Simulation summary

With DFT (r2SCAN), we obtain for CoAuTe2 in R-3m an electric field gradient V$_{zz}$ at Au of -40.8 ×10²¹ V/m² and an EFG asymmetry parameter η at the Au site of 0.00.

Calculations on PtAu$_{2}$Zn$_{7}$ in P3m1 with DFT (r2SCAN) yield an electric field gradient V$_{zz}$ at Pt of 4.99 ×10²¹ V/m² and an EFG asymmetry parameter η at the Pt site of 0.00.

Calculations on NiIr$_{2}$Zn$_{8}$ in Immm with DFT (r2SCAN) yield an electric field gradient V$_{zz}$ at Ir of 17.4 ×10²¹ V/m² and an EFG asymmetry parameter η at the Ir site of 1.

With DFT (r2SCAN), we obtain for HfZr$_{2}$IrAg$_{2}$Al$_{3}$ in Amm2 an electric field gradient V$_{zz}$ at Ir of -14.3 ×10²¹ V/m², an EFG asymmetry parameter η at the Ir site of 0.01, a magnitude of C$_{Q}$(Ir) of 282 MHz and a highest-frequency Ir NQR line of 141 MHz.

Calculations on BaIrTeO$_{6}$ in P312 with DFT (r2SCAN) yield an electric field gradient V$_{zz}$ at Ir of -31.0 ×10²¹ V/m² and an EFG asymmetry parameter η at the Ir site of 0.44.

With DFT (r2SCAN), we obtain for AgAu$_{4}$Bi in F$\bar{4}$3m an electric field gradient V$_{zz}$ at Au of -23.8 ×10²¹ V/m², an EFG asymmetry parameter η at the Au site of 0.00, a magnitude of C$_{Q}$(Au) of 314 MHz and a highest-frequency Au NQR line of 157 MHz.

With DFT (r2SCAN), we obtain for YScIr$_{4}$ in F$\bar{4}$3m an electric field gradient V$_{zz}$ at Ir of -22.2 ×10²¹ V/m², an EFG asymmetry parameter η at the Ir site of 0.00, a magnitude of C$_{Q}$(Ir) of 438 MHz and a highest-frequency Ir NQR line of 219 MHz.

With DFT (r2SCAN), we obtain for Co3Ir in Pmmm an electric field gradient V$_{zz}$ at Ir of -10.3 ×10²¹ V/m², an EFG asymmetry parameter η at the Ir site of 0.81, a magnitude of C$_{Q}$(Ir) of 204 MHz and a highest-frequency Ir NQR line of 113 MHz.